Calculations on a cluster of 2 Zn atoms on graphene (lowest-energy flat-lying configuration) with r2SCAN+rVV10 yield a shortest Zn-Zn distance within the cluster of 2.96 Å, a shortest distance to a surface C atom of 3.45 Å, a net Bader charge on the cluster of 0.04 e, a net Hirshfeld spin moment on the cluster of 0.0 μB and an adhesion energy against the free cluster frozen in this shape (positive if bound) of 0.31 eV.